Simulation summary

Cu4Ag3 (space group #146), neutral Ag vacancy (V(Ag)), 28-atom cell
functional: r2SCAN
DOS within ~0.4 eV of E_F: 0.282 states/eV per atom